Simulation summary

| Compound | System | Functional | Remark | Result |
|---|---|---|---|---|
| In-Ga-Zn oxide (amorphous, 3:1:1 metal atomic ratio) | O atom (bonded to 1 In and 2 Ga; 3.45 Å from the defect) at an O vacancy (charge +2; the missing O was bonded to 2 In, 1 Ga and 1 Zn; nearest metals Zn at 2.3 Å, In at 2.5 Å, In at 2.7 Å, Ga at 2.9 Å and In at 3.1 Å) | r2SCAN | such values missed their lab check; a learned potential made the glass | ¹⁷O quadrupolar coupling constant C_Q 5.54 MHz; quadrupolar asymmetry 0.78 |
| In-Ga-O in the amorphous phase (In:Ga at. ratio 2:1) | O atom (bonded to 3 In and 1 Ga; 3.70 Å from the defect) at an O vacancy (charge +2; the missing O was bonded to 4 In; nearest metals In at 2.2 Å, In at 2.3 Å, In at 2.3 Å, In at 2.5 Å and In at 3.6 Å) | HSE06 on r2SCAN geometries | such values missed their lab check; a learned potential made the glass; the sign means little, as η is near 1 | ¹⁷O quadrupolar coupling constant C_Q -1.11 MHz |
| amorphous In-Zn oxide (In:Zn = 5:1) | O atom (bonded to 4 In at 2.11 to 2.36 Å), defect-free, quenched sample 3 | r2SCAN with semicore states | such values missed their lab check; a learned potential made the glass | ¹⁷O quadrupolar coupling constant C_Q 1.94 MHz |
| amorphous In-Ga-Zn oxide (In:Ga:Zn = 10:1:1) | O atom (bonded to 4 In at 2.09 to 2.30 Å), defect-free, quenched sample 7 | r2SCAN with semicore states | such values missed their lab check; a learned potential made the glass | ¹⁷O quadrupolar coupling constant C_Q 2.37 MHz |
| Ga-Zn-O in the amorphous phase (Ga:Zn at. ratio 1:5) | O atom (bonded to 1 Ga and 3 Zn; 3.14 Å from the defect) at interstitial H (charge -1; as a hydroxyl; nearest metals Ga at 2.4 Å, Zn at 2.4 Å, Zn at 2.8 Å, Zn at 3.0 Å and Zn at 3.1 Å) | HSE06 on r2SCAN geometries | such values missed their lab check; a learned potential made the glass; metals trap two of the electrons, and in HSE06 such forms are almost never as stable as charge +1; includes a lasting rearrangement of the glass | ¹⁷O quadrupolar coupling constant C_Q -0.97 MHz |
| Ga-Zn-O in the amorphous phase (Ga:Zn at. ratio 5:1) | O atom (bonded to 3 Ga at 1.82 to 1.93 Å) (the lower in coupling of 2 such), pristine, quenched model 3 | LAK on r2SCAN geometries | such values missed their lab check; a learned potential made the glass; the sign means little, as η is near 1 | ¹⁷O quadrupolar coupling constant C_Q 4.21 MHz |
| In-Ga-Zn oxide (amorphous, 1:4:1 metal atomic ratio) | O atom (bonded to 1 Ga and 2 Zn at 1.81 to 1.94 Å), pristine, quenched model 6 | LAK on r2SCAN geometries | such values missed their lab check; a learned potential made the glass | ¹⁷O quadrupolar coupling constant C_Q 4.01 MHz |
| Ga-Zn-O in the amorphous phase (Ga:Zn at. ratio 2:1) | O atom (bonded to 2 Ga; 3.61 Å from the defect) at interstitial H (charge -1; as H on metal; nearest metals Zn at 1.6 Å, Ga at 1.8 Å, Ga at 2.9 Å, Zn at 3.1 Å and Zn at 3.2 Å) | HSE06 on r2SCAN geometries | such values missed their lab check; a learned potential made the glass; usually not the lowest form at this charge | ¹⁷O quadrupolar coupling constant C_Q -6.99 MHz |
| amorphous In-Ga-Zn oxide (In:Ga:Zn = 1:1:2) | O atom (bonded to 1 In, 1 Ga and 1 Zn; 3.85 Å from the defect) at interstitial H (charge -1; as a hydroxyl; nearest metals Ga at 2.3 Å, Zn at 2.4 Å, In at 3.0 Å, Ga at 3.1 Å and In at 3.1 Å) | LAK on r2SCAN geometries | such values missed their lab check; a learned potential made the glass; it may ionize in a larger cell; metals trap two of the electrons, and in HSE06 such forms are almost never as stable as charge +1 | ¹⁷O quadrupolar coupling constant C_Q 3.50 MHz |
| In-Ga-O in the amorphous phase (In:Ga at. ratio 1:2) | O atom (bonded to 4 Ga at 1.88 to 2.08 Å), pristine, quenched model 3 | r2SCAN with semicore states | such values missed their lab check; a learned potential made the glass | ¹⁷O quadrupolar coupling constant C_Q -2.98 MHz |
| In-Zn-O in the amorphous phase (In:Zn at. ratio 2:1) | O atom (neighbours Zn at 1.83 Å (which has 3 O), Zn at 1.97 Å (5 O), In at 2.04 Å (4 O); 2.59 Å from the defect) at an O vacancy (charge +2; the missing O was bonded to 1 In and 3 Zn; nearest metals Zn at 1.9 Å, Zn at 2.3 Å, Zn at 2.4 Å, In at 2.5 Å and In at 3.3 Å) | LAK on r2SCAN geometries | such values missed their lab check; a learned potential made the glass | ¹⁷O quadrupolar coupling constant C_Q 5.15 MHz; quadrupolar asymmetry 0.53 |
| amorphous In-Ga-Zn oxide (In:Ga:Zn = 1:3:6) | O atom (bonded to 2 Ga and 1 Zn at 1.83 to 1.99 Å), defect-free, quenched sample 7 | LAK on r2SCAN geometries | such values missed their lab check; a learned potential made the glass | ¹⁷O quadrupolar coupling constant C_Q 5.04 MHz |
| In-Zn-O in the amorphous phase (In:Zn at. ratio 1:2) | O atom (neighbours Zn at 1.99 Å (which has 3 O), Zn at 2.01 Å (4 O), In at 2.14 Å (5 O), In at 2.19 Å (6 O); 3.48 Å from the defect) at an O vacancy (charge +2; the missing O was bonded to 2 In and 1 Zn; nearest metals In at 2.1 Å, Zn at 2.2 Å, In at 2.3 Å, Zn at 2.6 Å and Zn at 3.2 Å) | r2SCAN | such values missed their lab check; a learned potential made the glass | ¹⁷O quadrupolar coupling constant C_Q -3.19 MHz; quadrupolar asymmetry 0.80 |
| amorphous In2O3 | O atom (bonded to 3 In at 2.03 to 2.18 Å), defect-free, quenched sample 5 | r2SCAN with semicore states | such values missed their lab check; a learned potential made the glass | ¹⁷O quadrupolar coupling constant C_Q 4.37 MHz |
| amorphous Ga-Zn oxide (Ga:Zn = 1:1) | O atom (bonded to 2 Ga and 1 Zn; to 2 Ga without the defect; 3.82 Å from the defect) at an O vacancy holding one H (charge -1; as H on metal; the missing O was bonded to 2 Ga and 1 Zn; nearest metals Ga at 1.8 Å, Ga at 1.8 Å, Zn at 2.4 Å, Zn at 3.0 Å and Zn at 3.3 Å) | LAK on r2SCAN geometries | such values missed their lab check; a learned potential made the glass; metals trap two of the electrons | ¹⁷O quadrupolar coupling constant C_Q 4.92 MHz |
| In-Ga-O in the amorphous phase (In:Ga at. ratio 1:5) | O atom (bonded to 3 Ga; 2.46 Å from the defect) at interstitial H (charge +1; as a hydroxyl; nearest metals Ga at 2.4 Å, Ga at 2.5 Å, Ga at 2.6 Å, Ga at 3.0 Å and Ga at 3.4 Å) | HSE06 on r2SCAN geometries | such values missed their lab check; a learned potential made the glass | ¹⁷O quadrupolar coupling constant C_Q 7.22 MHz |